DFT results

At the r²SCAN level, Ag<sub>9</sub>La<sub>2</sub>Mg<sub>3</sub> (#21) shows a resistivity times mean free path along worst axis of 22.2 ×10⁻¹⁶ Ω m².

At the r²SCAN level, NiRh<sub>5</sub>Y<sub>6</sub> (#65) shows a resistivity times mean free path along worst axis of 19.5 ×10⁻¹⁶ Ω m².